First-principles data

r2SCAN gives cubic YRh₂Bi in Fm3̄m, No. 225 a ρ of 10.96 g cm⁻³, a cohesive energy of 4.87 eV atom⁻¹ and a DOS at EF of 1.07 per eV per atom.

PBE predicts that rhombohedral CsCd(NO₂)₃ in R3, No. 146 has a heat of formation of -0.66 eV atom⁻¹.

PBE gives cubic Ce₃Si in Pm3̄m, No. 221 a largest local moment of 0.62 μB, a magnetization of 0.26 T, a magnitude of the spin polarisation of the Fermi-level density of states of 38 % and an E(lowest non-FM order) − E(FM) of 6 meV per magnetic atom.

r2SCAN predicts that orthorhombic EuSc₂ThO₆ in Pmc2₁, No. 26 (remark: the magnetic order is undecided) has a net magnetic moment μ of 0.70 μB/atom.

r2SCAN gives inverse perovskite Eu₃PbO a largest local moment of 6.70 μB, a magnetization of 1.92 T, a magnitude of the spin polarisation of the Fermi-level density of states of 96 % and an E(lowest non-FM order) − E(FM) of 22 meV per magnetic atom.

PBE gives orthorhombic BaTe₂O₆ in Cmcm, No. 63 a volume of 15.4 A^3/atom.

As measured, HgTe (phase not stated) has a band gap of 0.0 eV (zero-gap material). HSE06 predicts that HgTe in P4/mcc has a calculated band gap Eg of 1.23 eV.

r2SCAN predicts that monoclinic Li₃GaAl₂O₆ in C2/m, No. 12 has a net magnetic moment μ of 0.00 μB/atom.

r²SCAN+rVV10 gives Bi4MgTe7 in P-3m1 a heat of formation of -0.39 eV atom⁻¹.

r²SCAN+rVV10 gives monoclinic PbAlF₅ in C2/m, No. 12 a modulus of rigidity (G) of 39 GPa and a modulus of elasticity in tension of 97 GPa.

r²SCAN+rVV10 gives monoclinic TlYCl₄ in P2/c, No. 13 a heat of formation of -2.19 eV atom⁻¹.

PBEsol gives rhombohedral ZrAl in R3̄m, No. 166 a net magnetic moment μ of 0.00 μB/atom.

r2SCAN predicts that cubic YPtSn in F4̄3m, No. 216 has a calculated band gap Eg of 0.00 eV.

PBE gives orthorhombic ScZrCo₂Ga₂ in Pmn2₁, No. 31 a volume of 15.6 A^3/atom.

r²SCAN+U gives rhombohedral Li₃V₅O₈ in R3̄m, No. 166 a calculated minimum vertical gap between the valence and conduction bands of 0.40 eV.

r2SCAN predicts that monoclinic Ag₂Co₂SnS₅ in C2, No. 5 has a net magnetic moment μ of 0.00 μB/atom.

r²SCAN+rVV10 predicts that monoclinic H₄POCl in Cm, No. 8 has a heat of formation of -0.59 eV atom⁻¹.

r2SCAN predicts that monoclinic SrEuPI in C2/m, No. 12 has a largest local moment of 6.84 μB, a magnetization of 0.61 T, a magnitude of the spin polarisation of the Fermi-level density of states of 100 % and an E(lowest non-FM order) − E(FM) of 2 meV per magnetic atom.

Measurements on LiBO2 (P21/c) find a formation enthalpy of -1032.2 kJ/mol (298.15 K). r²SCANh predicts that monoclinic LiBO₂ in C2, No. 5 has a heat of formation of -2.52 eV atom⁻¹.

r²SCAN+U predicts that NaCo2SbO6 in Fdd2 (no spin) has a heat of formation of -1.38 eV atom⁻¹.

HSE06 gives rhombohedral Ca₃WO₆ in R3̄, No. 148 a calculated minimum vertical gap between the valence and conduction bands of 4.90 eV.

r²SCAN linear response, mean field gives rhombohedral Ni₃Fe₃O₈ in R3̄m, No. 166 (transition: Curie) a TC^MFA (linear response) of 1079 K.

r2SCAN predicts that monoclinic TaW₃B₄ in Pm, No. 6 has a net magnetic moment μ of 0.00 μB/atom.

HSE06 gives corundum-type Lu₂S₃ a calculated minimum vertical gap between the valence and conduction bands of 3.85 eV.

r2SCAN gives SrLa2MnS5 in I4/mcm a net magnetic moment μ of 0.00 μB/atom.

r2SCAN predicts that monoclinic RuReO₄ in C2/m, No. 12 has a ρ of 9.14 g cm⁻³, a cohesive energy of 5.64 eV atom⁻¹ and a DOS at EF of 0.314 per eV per atom.

BEEF-vdW predicts that Th2Ni2I in P63/mmc (compare: mixture) has a BEEF-vdW formation energy of -0.605 eV atom⁻¹, a standard deviation σ_BEEF of the formation energy E_f of 0.099 eV atom⁻¹, an ensemble spread of the energy of decomposition into competing phases of 29 meV atom⁻¹ and a proportion of ensemble members predicting it to be more stable than the competing-phase mixture of 1 %.

r2SCAN gives tetragonal AgMo₂O₆ in P4/mmm, No. 123 a volume of 12.6 A^3/atom.

r2SCAN predicts that orthorhombic ordered PbBr₀.₅Cl₁.₅ in Pmc2₁, No. 26 has a r2SCAN-calculated ε_inf of 4.80.

DD-r²SCANH with spin-orbit coupling predicts that orthorhombic Cs₂Be₂(SO₄)₃ in Imm2, No. 44 has a calculated band gap Eg of 9.53 eV.

HSE06 gives monoclinic Ag₂RuNbO₆ in C2, No. 5 a largest local moment of 1.59 μB, a magnetization of 0.00 T and an E(lowest non-FM order) − E(FM) of -25 meV per magnetic atom.

r²SCAN+U predicts that hexagonal NaFe₅WO₁₁ in P6₃mc, No. 186 has a calculated minimum vertical gap between the valence and conduction bands of 2.10 eV.